First-principles data

Within GGA-PBEsol, CrTiCN (space group Cm, no. 8) (+1.2% isotropic strain within the (001) plane) is found to have a distance from Cr to its farthest first-shell neighbor of 2.109 Å and a lattice strain Δd/d$_0$ of the (001) planes of -0.682 %.
CrSb2 (space group Pnn2) (-1.2% uniaxial strain along [010]) was studied in GGA-PBEsol, where its distance from Cr to its farthest first-shell neighbor equals 2.673 Å and its mean lateral strain ε$_{lat}$ equals 0.281 %.
Within GGA-PBEsol, Mo$_5$Cr$_2$ (space group Fmmm, no. 69) is found to have a distance from Cr to its farthest first-shell neighbor of 3.072 Å.
Within LDA, CrMnV$_2$O$_8$ (space group C2/m, no. 12) (-0.5% isotropic strain within the (001) plane) is found to have a distance from Cr to its farthest first-shell neighbor of 1.944 Å and a lattice strain Δd/d$_0$ of the (001) planes of 0.434 %.
Within GGA-PBEsol, HCrO$_2$ (space group Pm, no. 6) (uniaxial strain ε = +1.2% along [001]) is found to have a distance from Cr to its farthest first-shell neighbor of 1.992 Å and a mean lateral strain ε$_{lat}$ of -0.336 %.
Ti$_2$CrN$_3$ (space group Immm, no. 71) was studied in GGA-PBEsol, where its distance from Cr to its farthest first-shell neighbor equals 2.088 Å.
CrNbS4 (space group Cmmm) (-1.5% biaxial strain in the (001) plane) was studied in GGA-PBEsol, where its distance from Cr to its farthest first-shell neighbor equals 2.315 Å and its lattice strain Δd/d$_0$ of the (001) planes equals 1.340 %.
Na3Cr3GeO8 (space group P2/m) (+2% uniaxial strain along [010]) was studied in GGA-PBEsol, where its distance from Cr to its farthest first-shell neighbor equals 2.013 Å and its mean lateral strain ε$_{lat}$ equals -0.420 %.
PtCrO2 (space group C2/m) (+3% uniaxial strain along [001]) was studied in GGA-PBE, where its distance from Cr to its farthest first-shell neighbor equals 1.994 Å and its mean lateral strain ε$_{lat}$ equals -1.076 %.
PdCrO$_2$ (space group C2/m, no. 12) (uniaxial strain ε = -1.5% along [010]) was studied in LDA, where its distance from Cr to its farthest first-shell neighbor equals 1.932 Å and its mean lateral strain ε$_{lat}$ equals 0.373 %.
Within GGA-PBEsol, CrFeB$_8$ (space group P2/m, no. 10) (uniaxial strain ε = -3% along [100]) is found to have a distance from Cr to its farthest first-shell neighbor of 2.207 Å and a mean lateral strain ε$_{lat}$ of 0.520 %.
MoCrO$_6$ (space group Amm2, no. 38) (+0.75% isotropic strain within the (001) plane) was studied in r²SCAN, where its distance from Cr to its farthest first-shell neighbor equals 1.778 Å and its lattice strain Δd/d$_0$ of the (001) planes equals -0.931 %.